At the r2SCAN level, rubidium potassium vanadium chloride (RbK2V3Cl18) (space group No. 44) (remark: doubtful: it includes the strain energy of another functional's geometry) shows a KVCl6–RbVCl6 mixing energy (F-43m endmembers as reference) of -0.023 meV/atom.